Formula, Symmetry, Case, Method, Result
C6H18N8O6S2, P-1, -, HSE06+D3, first-shell N bond distance (max.) 1.026 angstrom
SnSiN2, Ima2, -, r2SCAN, first-shell N bond distance (max.) 1.792 angstrom
C5H5N3O, P-1, at 2 GPa, r2SCAN+D3(BJ), first-shell N bond distance (max.) 1.334 angstrom; relative change in volume ΔV/V0 -9.459 %
C6H8N2, P21/c, -, r2SCAN+D3(BJ), first-shell N bond distance (max.) 1.339 angstrom
C22H16N2, P21/c, at 2 GPa, HSE06+D3, first-shell N bond distance (max.) 1.338 angstrom; relative change in volume ΔV/V0 -12.33 %
ZnN6, C2, (010)-plane biaxial strain: +2.4%, HSE06, first-shell N bond distance (max.) 1.222 angstrom; perpendicular strain ε⊥ along the (010) normal -1.953 %
HfZr3N4, C2/m, uniaxial strain ε = -1.5% along [100], r2SCAN, first-shell N bond distance (max.) 2.313 angstrom; avg. transverse strain εT 0.442 %
C14H14Cl2N2O4Pt, C2/c, at 4.5 GPa, HSE06+D3, first-shell N bond distance (max.) 1.338 angstrom; relative change in volume ΔV/V0 -17.32 %
C14H16Ag2N6O8, P-1, at 4 GPa, r2SCAN+D3(BJ), first-shell N bond distance (max.) 1.378 angstrom; relative change in volume ΔV/V0 -14.11 %
Hf2TiCrN4, Pmm2, (100)-plane biaxial strain: -1.6%, PBEsol, first-shell N bond distance (max.) 2.243 angstrom; perpendicular strain ε⊥ along the (100) normal 0.999 %
C12H12N2Te2, P-1, at 6 GPa, r2SCAN+D3(BJ), first-shell N bond distance (max.) 1.333 angstrom; relative change in volume ΔV/V0 -20.92 %
ScBN2, C2/m, uniaxial strain ε = +2% along [100], r2SCAN, first-shell N bond distance (max.) 1.564 angstrom; avg. transverse strain εT -0.726 %
ScTi5N6, C2/m, at 2 GPa, r2SCAN, first-shell N bond distance (max.) 2.173 angstrom; relative change in volume ΔV/V0 -0.708 %
C10H6Cl2N2S2, P-1, at 3 GPa, HSE06+D3, first-shell N bond distance (max.) 1.372 angstrom; relative change in volume ΔV/V0 -15.78 %
C10H8N2, P21/c, at 1.5 GPa, HSE06+D3, first-shell N bond distance (max.) 1.168 angstrom; relative change in volume ΔV/V0 -10.46 %
C4N5S3, P-1, at 4 GPa, r2SCAN+D3(BJ), first-shell N bond distance (max.) 1.620 angstrom; relative change in volume ΔV/V0 -13.45 %
C2H2BClF3N, P-1, at 1 GPa, r2SCAN+D3(BJ), first-shell N bond distance (max.) 1.142 angstrom; relative change in volume ΔV/V0 -5.926 %
InGa3Al2N6, C222, (001)-plane biaxial strain: -2%, r2SCAN, first-shell N bond distance (max.) 2.105 angstrom; perpendicular strain ε⊥ along the (001) normal 2.153 %
C8H5ClN4, P-1, at 4.5 GPa, r2SCAN+D3(BJ), first-shell N bond distance (max.) 1.335 angstrom; relative change in volume ΔV/V0 -18.97 %
CH3SiNO, Pnma, (001)-plane biaxial strain: -2%, HSE06+D3, first-shell N bond distance (max.) 1.191 angstrom; perpendicular strain ε⊥ along the (001) normal 1.060 %
C11H7N, P21, at 6 GPa, HSE06+D3, first-shell N bond distance (max.) 1.155 angstrom; relative change in volume ΔV/V0 -22.68 %
HgN6, P21/c, (100)-plane biaxial strain: -0.75%, rev-vdW-DF2, first-shell N bond distance (max.) 1.230 angstrom; perpendicular strain ε⊥ along the (100) normal 0.735 %
Mg2Fe2Ge2N, C2/m, (010)-plane biaxial strain: +0.5%, r2SCAN, first-shell N bond distance (max.) 1.719 angstrom; perpendicular strain ε⊥ along the (010) normal -0.658 %
C7H9NO2Se, P1, -, HSE06+D3, first-shell N bond distance (max.) 1.026 angstrom
W3Mo2N5, Cm, (001)-plane biaxial strain: +1%, r2SCAN, first-shell N bond distance (max.) 2.255 angstrom; perpendicular strain ε⊥ along the (001) normal -0.849 %
Al3N2As, Cmc21, (001)-plane biaxial strain: +0.75%, HSE06, first-shell N bond distance (max.) 1.965 angstrom; perpendicular strain ε⊥ along the (001) normal -0.448 %
C8H9NSe, P-1, (001)-plane biaxial strain: +0.75%, rVV10, first-shell N bond distance (max.) 1.040 angstrom; perpendicular strain ε⊥ along the (001) normal -1.356 %
In4N2PAs, Pmm2, at 1.5 GPa, r2SCAN, first-shell N bond distance (max.) 2.237 angstrom; relative change in volume ΔV/V0 -1.605 %
C5H5FBrN, P21/m, at 1.5 GPa, HSE06+D3, first-shell N bond distance (max.) 1.062 angstrom; relative change in volume ΔV/V0 -10.71 %
InB3N4, Amm2, (010)-plane biaxial strain: -0.75%, HSE06, first-shell N bond distance (max.) 1.501 angstrom; perpendicular strain ε⊥ along the (010) normal 0.697 %
TaNb3As2N2, Cm, at 3 GPa, r2SCAN, first-shell N bond distance (max.) 2.360 angstrom; relative change in volume ΔV/V0 -1.294 %
C10H4N2S2, P-1, (010)-plane biaxial strain: -1%, HSE06+D3, first-shell N bond distance (max.) 1.158 angstrom